Simulation summary

| crystal | symmetry | system | method | calculated energy band gap [eV] |
|---|---|---|---|---|
| B4Al3Sb4As3 | No. 44 | - | r²SCAN | 0.0 |
| Ni7Co2Fe3 | No. 5 | +1% biaxial strain in the (001) plane | HSE | 0.0 |
| Nb3Ga2 | P4/mbm | - | HSE03 | 0.0 |
| WIn6O12 | No. 148 | +3.6% shear strain between [1-100] and [0001] | PBE0@PBE | 4.3 |